An O–O defect pair (O_As–O_As) in B3 AlAs (charge state +2) was studied in r2SCAN, where its net Bader charge of one aluminum atom located 1.2 Å from the centre of the defect equals 2.20 e, its ⟨q_Bader⟩ over 4 Al atoms at 2.7 Å from the defect centre equals 2.08 e, its ⟨q_Bader⟩ over 2 As atoms at 3.1 Å from the defect centre equals -1.98 e, its ⟨q_Bader⟩ over 2 As atoms at 3.5 Å from the defect centre equals -1.95 e, its ⟨q_Bader⟩ over 3 As atoms at 4.3 Å from the defect centre equals -1.96 e and its ⟨q_Bader⟩ over 2 Al atoms at 5.0 Å from the defect centre equals 1.90 e.
aqueous Si–N bond breaking in Si(NH2)(OH)2–NHSiH3 (model cluster for silicon nitride) by the HO2⁻ ion without breaking its O–O bond (3 additional explicit H₂O, etchant at 1 mol L⁻¹, associative reaction path) was studied in r2SCAN-D4/SMD//B3LYP-D4 (remark: this method missed its lab check), where its relative free energy of the product complex (PC) at 25 °C, with the sum of the isolated reactants set to zero equals -31.0 kJ/mol.
Within r2SCAN ΔSCF, a Ga atom (with a share of the trapped electrons; neighbours O at 1.88, 1.96, 2.00 and 2.22 Å; nearest metal In at 2.86 Å; 1.57 Å from the defect) at an O vacancy with one H 2.1 Å away (charge -1; as H on metal; the missing O was bonded to 2 In and 1 Ga; the metals nearest to the vacant site are Ga at 1.6 Å, In at 2.0 Å, In at 2.2 Å, In at 3.7 Å and Ga at 3.7 Å) in non-crystalline In-Ga oxide of metal composition In:Ga = 1:1 (remark: not checked against measurements; a learned potential made the glass; it may ionize in a larger cell; metals trap two of the electrons, and in HSE06 such forms are almost never as stable as charge +1; without the cell's charged background, about 0.2 eV higher per unit of positive charge) is found to have a ΔBE(Ga 2p) relative to the Ga mean in the defect-free film of -0.88 eV.
Within LAK on r2SCAN geometries, Be-doped GaSb (F-43m, 6.25% of Ga sites substituted, 1.1×10²¹ cm⁻³) (neutral dopants in a periodic supercell, lattice constants fixed at the undoped r2SCAN+rVV10 values, without SOC) (remark: not checked against measurements) is found to have an EV − EF of 0.383 eV and a height of the conduction-band minimum (CBM) above the Fermi energy of 1.197 eV.
Within r2SCAN, a substitutional Cr dopant (Cr_W) in W (Pm-3n) (energetically preferred site among the inequivalent ones) (remark: not checked against measurements) is found to have a heat of solution of Cr from bulk chromium of 0.57 eV.
the gas-phase ion-pair formation e⁻ + FeCpEt(CO)2 → FeCp(CO)2⁻ + C2H5⁺ + e⁻ was studied in PBE0-D3(BJ)//ωB97X-D3(BJ) (remark: not checked against measurements; the double hybrid and the other functionals disagree), where its reaction threshold energy from thermochemistry at 0 K equals 8.57 eV.
Within HSE06-D3(BJ)//r2SCAN+rVV10, the reaction H2(g) + C2H5* → H* + C2H6(g) (exchange with a surface group; the molecule's H atom bonds to the surface group's C atom, and the rest of the molecule stays on the surface) at a surface Ga atom on otherwise clean GaN(10-10) (a neighbouring N bears H, 1.32 nm² cell) (remark: not checked against measurements) is found to have an activation energy from the adsorbed state of 1.20 eV, a transition state energy with respect to the isolated reactants of 1.01 eV, an Eb,rev referenced to the adsorbed products of 1.03 eV and an effective energy barrier including the desorption step (largest climb from any state to any later state) of 1.20 eV.
Ir migration by the vacancy mechanism in Ta (Im-3m) (on Ta's site, paired with a vacancy of Ta) was studied in optB86b-vdW on r2SCAN geometries (remark: not checked against measurements), where its Em (3D) equals 1.99 eV, its highest saddle-point energy for solute jumps, relative to the most stable solute–vacancy pair equals 1.99 eV and its vacancy–solute binding energy, positive for attraction equals 0.32 eV.
Within optB88-vdW//rev-vdW-DF2, the reaction CH3OH* → CH3O* + H* on Al/Cu-terminated η2-CuAl(001) (axes b < c < a) (remark: the same calculation in rev-vdW-DF2 missed its lab check) is found to have an activation energy from the adsorbed reactant of 0.36 eV and a transition-state energy relative to the gas-phase reactant of -0.66 eV.
Within r2SCAN, interfacial S at coincident Ru(0001)/TaN(0001) (WC type, Ta-terminated) (solute coverage 1 atom per 1.01 nm², 16:13 coincidence cell, 13.9° rotation, TaN strained 2.2% and 2.2%) (remark: not checked against measurements; an idealized interface, with no sites tried inside the TaN) is found to have a solute segregation energy to the lowest-energy site from a substitutional site in bulk Ru (negative if bound) of -1.83 eV.
Within HSE06 on r2SCAN geometries, a Ga atom (neighbours O at 1.84, 1.89, 1.96 and 2.04 Å; H at 1.69 Å; nearest metal In at 3.15 Å; 1.69 Å from the defect) at interstitial H (charge -1; as H on metal; nearest metals Ga at 1.7 Å, In at 2.0 Å, Ga at 2.6 Å, In at 3.6 Å and Ga at 3.7 Å) in non-crystalline In-Ga oxide of metal composition In:Ga = 3:1 (remark: such values missed their lab check; a learned potential made the glass; usually not the lowest form at this charge) is found to have a C_Q (e²qQ/h) of ⁷¹Ga of 10.6 MHz and an EFG asymmetry parameter η of 0.48.
Within ωB97M-V/SMD//B3LYP-D4 with no outer waters and a literature proton hydration energy, the aqueous-phase deprotonation step [Ag(C2HO4)(H2O)2] → [Ag(C2O4)(H2O)2]⁻ + H⁺ (ligand, in any protonation state: oxalate) (remark: this method missed its lab check; the method's mean absolute error on like measurements is 4.1 log units) is found to have an acidity constant pK_a at 25 °C of 2.8 and a standard reaction Gibbs energy at 25 °C of 16.0 kJ/mol.
An ordered monolayer of the alcohol C4H10O (R-OH → RO* + ½ H2, R = butyl) on bare Cu(100) was studied in BEEF-vdW on rev-vdW-DF2 geometries (remark: this kind of calculation missed its lab check), where its packing density with the lowest energy per molecule among 3.94, 4.51 and 5.26 equals 4.51 molecules/nm².
An O atom (neighbours Zn at 1.97 Å (which has 4 O), Zn at 2.07 Å (5 O), In at 2.08 Å (5 O), In at 2.29 Å (5 O); 2.93 Å from the defect) at an O vacancy (charge 0; the missing O was bonded to 1 In and 3 Zn; nearest metals Zn at 1.7 Å, Zn at 1.8 Å, In at 2.2 Å, Zn at 2.7 Å and In at 3.0 Å) in non-crystalline In-Zn oxide of metal composition In:Zn = 1:2 was studied in r2SCAN (remark: not checked against measurements; a learned potential made the glass; it may ionize in a larger cell; includes a lasting rearrangement of the glass; with the core hole its sign may differ), where its initial-state ΔBE(O 1s) vs. the O mean in the defect-free film equals -0.01 eV and its initial-state O 1s core-level shift (CLS) from the same atom's binding energy in the pristine structure equals -0.38 eV.
nitrogen on the oxygen site near the interface of a-Al2O3 on a-InGaZn4O7 (at a depth of 0.3 Å in amorphous Al2O3 from interface 1) was studied in TASK (remark: one site in one model; a metastable level in HSE06; the glass itself may hold the carrier; includes a wider rearrangement of the stack; the same calculation in HSE06 missed its lab check), where its ε(+4/+3) − E_VBM, a-InGaZn4O7 equals 0.28 eV, its ε(+1/0) − E_VBM, a-InGaZn4O7 equals 0.23 eV and its ε(0/-1) − E_VBM, a-InGaZn4O7 equals 0.40 eV.
Within PBEsol on HSE06 geometries, Cr on Al's site in α-Al2O3 (R-3c) (charge -1, spin 2, about C1 symmetry, nucleus: Cr with 6 O at 1.97 to 2.20 Å, part of the defect and with the most spin) (remark: not checked against measurements) is found to have a ⁵³Cr quadrupole coupling constant of -33.5 MHz.
Within HISS, Mo on Ge's site in rutile GeO2 (P42/mnm) (net spin 0 μB at charge +2 and 1 μB at charge +1) (remark: this method missed its lab check) is found to have a (2+/+) double donor level above the valence band of 1.03 eV and a (2+/+) double donor level below the conduction band of 4.01 eV.
Within G0W0@ωB97X-D3(BJ)//ωB97X-D3(BJ), gaseous CoI(CO)3 (name: tricarbonyliodocobalt) (remark: not checked against measurements; a ground state's spin is unsure) is found to have an EB of occupied level 1 (numbered from the HOMO, degenerate levels grouped) of 8.6 eV, an EB of occupied level 2 (numbered from the HOMO, degenerate levels grouped) of 8.8 eV, an EB of occupied level 3 (numbered from the HOMO, degenerate levels grouped) of 8.8 eV, an EB of occupied level 4 (numbered from the HOMO, degenerate levels grouped) of 9.3 eV, an EB of occupied level 5 (numbered from the HOMO, degenerate levels grouped) of 9.4 eV and an EB of occupied level 6 (numbered from the HOMO, degenerate levels grouped) of 10.2 eV.
Within ωB97M-V//r2SCAN+rVV10, the ligand transfer F* + GeCl4 → Cl* + GeFCl3, which hands Cl to a top Zn atom (originally bonded to 4 F and 1 O) on F-terminated wurtzite ZnO(10-10) with 11.9 F/nm² (surface unit cell of 1.34 nm²) (remark: r2SCAN+rVV10 missed its lab check on barriers; a more strongly bound state lies off this path; the surface is metastable, as it has a lower form) is found to have an overall activation barrier including product desorption (maximum energy increase from any state to a subsequent one) of 0.56 eV.
Within r2SCAN+rVV10, α-quartz SiO2(10-10) with 7.6 vicinal silanols per nm², after adsorbing 0.8 HF per nm² (surface unit cell of 1.31 nm²) is found to have a Bader charge before modification (mean), lifted surface O bonded to 1 added H of -1.46 e and a mean Bader charge of lifted surface O bonded to 1 H from the added atoms, after modification of -1.19 e.
A Hf atom (bonded to 5 O at 1.92 to 2.15 Å; 2.1 Å from the defect's centre; 0.3 Å into the amorphous SiO2 from the SiO2/HfO2 interface nearest the channel's upper face) at an O vacancy (charge +1; spin moment 1 μB; 1.5 Å into the amorphous HfO2 from the SiO2/HfO2 interface nearest the channel's upper face) in a stack of HfO2/SiO2 on Si(110) was studied in HSE06 (remark: one small model of the interface), where its net charge on Hf from ground-state IAO population analysis equals 1.58 e.
Within HSE06-D3(BJ)//r2SCAN+rVV10, a neutral Zn atom on In's site in bare InP(111)A(2×2) slab (surface cell area 1.80 nm²) (remark: r2SCAN+rVV10 missed its lab check; a carrier lies partly on the slab's underside; its electronic state is in doubt) is found to have a segregation energy to the first atomic layer from the fifth (negative values favor segregation) of -0.24 eV and a segregation energy from the fifth to the third atomic layer (negative if favorable) of -0.03 eV.
Ir on Ta's site in TaN (P-62m) (the lowest of the inequivalent sites) was studied in RPBE on r2SCAN geometries (remark: not checked against measurements; may not be converged with the cell's size), where its solution energy of Ir relative to bulk Ir and bulk Ta equals 3.67 eV.
An O atom (of a hydroxyl; neighbours Ga at 2.00 Å (which has 5 O), In at 2.13 Å (5 O), In at 2.47 Å (5 O); H at 1.000 Å; 1.0 Å from the defect) at interstitial H (charge +1; as a hydroxyl; nearest metals Zn at 2.5 Å, Ga at 2.5 Å, Zn at 2.5 Å, In at 2.7 Å and In at 2.7 Å) in amorphous multicomponent oxide with In, Ga and Zn cations in a mole ratio of 2:1:2 was studied in LAK with a full core hole on r2SCAN geometries (remark: such values missed their lab check; a learned potential made the glass; includes a lasting rearrangement of the glass), where its oxygen K-edge absorption threshold shift ΔE relative to the same atom in the absence of the defect equals 1.68 eV and its centre-of-gravity shift of the O K-edge absorption spectrum with respect to the same atom in the defect-free cell equals 1.19 eV.
A Mg–H defect pair (Mg_Al–H_i) in 2H-AlN (charge +1, spin 1/2, about Cs symmetry, nucleus: Mg with 4 N at 1.98 to 2.23 Å, part of the defect, 2.23 Å from the atom with the most spin) was studied in DD-PBE0 on HSE06 geometries (remark: the isotropic part lacks core polarization), where its isotropic hyperfine constant a(²⁵Mg) equals 10.6 MHz and its b(²⁵Mg) = (A∥ − a)/2 equals -1.85 MHz.
Within r2SCAN+rVV10, an orthorhombic (Pca2_1) Hf0.5Zr0.5O2(001) ferroelectric capacitor with Ta-terminated TaN(111) electrodes at zero bias (10 cation planes thick, ordered alloy, rock-salt TaN strained to fit the film, abrupt single-domain model, polarization counted from cubic fluorite, at the interface that the polarization points away from) (remark: not checked against measurements; an electrode reconstructed) is found to have an interfacial Zr–Ta contact density (Zr in the film, Ta in the electrode) of 13.9 per nm², a closest Zr(film)···Ta(electrode) contact of 2.99 angstrom and a mean separation of film Zr and electrode Ta atoms in contact across the interface of 3.49 angstrom.
the Sc_Co defect 0.1 Å beneath the Co/Si-terminated (100) surface of CoSi (scandium relaxes away from the ideal site) was studied in r2SCAN+rVV10 on rescaled rev-vdW-DF2 geometries (remark: the same calculation in rev-vdW-DF2 missed its lab check on pure metals; the slab may have a lower magnetic state), where its segregation energy ΔE_seg referenced to a like site 4.3 Å beneath the surface (negative values favour this site) equals -2.93 eV.
the breakup of surface-bound SiClI into an adsorbed SiI fragment and one chlorine adatom on the scandium/silicon-terminated (010) face of ScSi (c the shortest axis, b the longest) was studied in r2SCAN+rVV10//rev-vdW-DF2 (remark: not checked against measurements), where its reaction energy relative to isolated adsorbed species, without coadsorbate interactions equals -1.77 eV.
CaAu2 (Imma) ((101)-oriented single crystal, current direction [11-1], completely diffuse boundary scattering at the surfaces) was studied in r2SCAN + a Boltzmann size-effect model (remark: not checked against measurements; its bulk resistivity comes from a calculation that missed its lab check), where its thin-film resistivity at 295 K and 5 nm thickness equals 28.7 micro-ohm cm, its thin-film resistivity at 295 K and 10 nm thickness equals 21.6 micro-ohm cm and its thin-film resistivity at 295 K and 20 nm thickness equals 17.6 micro-ohm cm.
Within HSE06, Ba on Hf's site next to a vacancy of O in monoclinic HfO2 (P21/c) (charge +1, spin 1/2, on the O site with 3 Hf at a mean 2.08 Å, about C1 symmetry, nucleus: Hf with 7 O at 2.05 to 2.26 Å, 2.25 Å from the atom with the most spin) (remark: this charge is never the stable one; the isotropic part lacks core polarization) is found to have a principal component of A(¹⁷⁷Hf) with the smallest absolute value of -10.9 MHz, a ¹⁷⁷Hf A-tensor eigenvalue of intermediate magnitude of -11.6 MHz and a principal component of A(¹⁷⁷Hf) with the largest absolute value of -12.2 MHz.
Cl-covered Au(100) at a coverage of 11.9 Cl atoms/nm², starting from the clean surface (surface unit cell of 1.34 nm²) was studied in RPBE//r2SCAN+rVV10 (remark: a rebuilt layer, which a real surface needn't reach; r2SCAN+rVV10 missed its lab check on level shifts), where its WF equals 6.56 eV and its ΔΦ relative to the unmodified surface equals 1.71 eV.
Within HISS + one-dimensional multiphonon theory with HSE06 coupling, Cr on the Hf site (Cr_Hf) in HfZrO4 (Pc) (M_tot = 2 μ_B at q = 0, M_tot = 3 μ_B at q = -1) (remark: the host also self-traps holes; near or past the s-wave limit, so it only shows fast capture; depends on where the coupling is taken; such values missed their lab check badly, and real capture can be far faster) is found to have a σp(T = 300 K) for direct multiphonon capture of a hole at a defect of charge -1 of 1.7e-14 cm².